First-principles data

Formula, Space group, Functional, Result
MnV3Se8, No. 186, r²SCAN, V–Se nearest-neighbor distance 2.44 Å; Mn–Se nearest-neighbor distance 2.50 Å
CsLiCeCl5, No. 15, r2SCAN+U, Li–Cl nearest-neighbor distance 2.41 Å; Ce–Cl nearest-neighbor distance 2.76 Å; Cs–Cl nearest-neighbor distance 3.38 Å
BaIr2Si2, No. 70, r²SCAN, Ir–Si nearest-neighbor distance 2.36 Å; Ba–Si nearest-neighbor distance 3.35 Å
Eu3UO6, No. 148, r²SCAN, U–O nearest-neighbor distance 2.16 Å; Eu–O nearest-neighbor distance 2.37 Å
Ba6SrCa5, No. 65, r²SCAN, Ba–Ca nearest-neighbor distance 4.12 Å; Ba–Sr nearest-neighbor distance 4.19 Å
Li4Pt2PbGe, P-4m2, r²SCAN, Li–Pt nearest-neighbor distance 2.57 Å; Pt–Ge nearest-neighbor distance 2.57 Å; first-neighbor distance r(Li–Li) 2.59 Å; Li–Pb nearest-neighbor distance 2.83 Å
CaScCu2, No. 123, r²SCAN, first-neighbor distance r(Cu–Cu) 2.72 Å; Sc–Cu nearest-neighbor distance 2.74 Å; Ca–Cu nearest-neighbor distance 3.15 Å
Sr4Rh, No. 43, r²SCAN, Sr–Rh nearest-neighbor distance 2.87 Å
Ti3GeC, No. 62, r²SCAN, Ti–C nearest-neighbor distance 2.07 Å; Ti–Ge nearest-neighbor distance 2.64 Å
Rh2ZnGa, No. 51, r²SCAN, Rh–Ga nearest-neighbor distance 2.52 Å; Rh–Zn nearest-neighbor distance 2.59 Å
SrBr3, No. 59, r2SCAN+rVV10, first-neighbor distance r(Br–Br) 2.85 Å; Sr–Br nearest-neighbor distance 3.12 Å
CaAu8Bi3, No. 160, r²SCAN, first-neighbor distance r(Au–Au) 2.79 Å; Au–Bi nearest-neighbor distance 3.23 Å; Ca–Au nearest-neighbor distance 3.28 Å
Na2(OH)Cl, P21/m, r²SCAN, O–H nearest-neighbor distance 0.96 Å; Na–O nearest-neighbor distance 2.24 Å; H–Cl nearest-neighbor distance 2.70 Å
Cu3ScS3, No. 148, r²SCAN, Cu–S nearest-neighbor distance 2.29 Å; Sc–S nearest-neighbor distance 2.61 Å
CaNi3As2, No. 12, r²SCAN, Ni–As nearest-neighbor distance 2.28 Å; Ca–As nearest-neighbor distance 2.99 Å
RuAl8, No. 139, r²SCAN, first-neighbor distance r(Al–Al) 2.68 Å; Ru–Al nearest-neighbor distance 2.70 Å
CsAgLaBr6, C2, r2SCAN+rVV10, Ag–Br nearest-neighbor distance 2.59 Å; La–Br nearest-neighbor distance 2.87 Å; Cs–Br nearest-neighbor distance 3.52 Å
BaAuAl, No. 129, r²SCAN, Au–Al nearest-neighbor distance 2.63 Å; Ba–Au nearest-neighbor distance 3.45 Å
La2PtAuAl6, No. 99, r²SCAN, Pt–Al nearest-neighbor distance 2.46 Å; Au–Al nearest-neighbor distance 2.52 Å; La–Al nearest-neighbor distance 3.23 Å
LiTiIrSi, No. 216, r²SCAN, Li–Si nearest-neighbor distance 2.58 Å; Li–Ti nearest-neighbor distance 2.58 Å; Ti–Ir nearest-neighbor distance 2.58 Å
TaMo7, No. 65, r²SCAN, first-neighbor distance r(Mo–Mo) 2.73 Å; Ta–Mo nearest-neighbor distance 2.74 Å
Mn2Rh5InB2, No. 127, r²SCAN, Rh–B nearest-neighbor distance 2.12 Å; Mn–B nearest-neighbor distance 2.67 Å; Rh–In nearest-neighbor distance 2.67 Å
RuRh2Pt3, No. 11, r²SCAN, Rh–Pt nearest-neighbor distance 2.67 Å; first-neighbor distance r(Rh–Rh) 2.67 Å; Ru–Rh nearest-neighbor distance 2.67 Å; Ru–Pt nearest-neighbor distance 2.70 Å
La2AgGeSe5, Cmc21, r2SCAN+rVV10, Ge–Se nearest-neighbor distance 2.43 Å; Ag–Se nearest-neighbor distance 2.63 Å; La–Se nearest-neighbor distance 2.99 Å
ScTi3Co4, No. 123, r²SCAN, Ti–Co nearest-neighbor distance 2.58 Å; Sc–Co nearest-neighbor distance 2.66 Å
Cs2Zr7CI18, No. 148, r2SCAN+rVV10, Zr–C nearest-neighbor distance 2.28 Å; Zr–I nearest-neighbor distance 2.88 Å; Cs–I nearest-neighbor distance 4.02 Å
Ca2Ag2BiSb, No. 6, r2SCAN+rVV10, Ca–Ag nearest-neighbor distance 2.90 Å; Ag–Sb nearest-neighbor distance 2.91 Å; Ag–Bi nearest-neighbor distance 2.96 Å
Cs2V2O5, No. 12, r2SCAN+U, V–O nearest-neighbor distance 1.66 Å; Cs–O nearest-neighbor distance 3.03 Å
CaY2Se4, No. 74, r2SCAN+rVV10, Y–Se nearest-neighbor distance 2.82 Å; Ca–Se nearest-neighbor distance 2.90 Å
SrMg2Rh2B, No. 123, r²SCAN, Rh–B nearest-neighbor distance 2.11 Å; Mg–Rh nearest-neighbor distance 2.61 Å; Sr–B nearest-neighbor distance 3.15 Å
O3-NiO2, -, r2SCAN+U+rVV10, Ni–O nearest-neighbor distance 1.86 Å
PtAuZn4, C2/m, r²SCAN, Pt–Zn nearest-neighbor distance 2.55 Å; Au–Zn nearest-neighbor distance 2.63 Å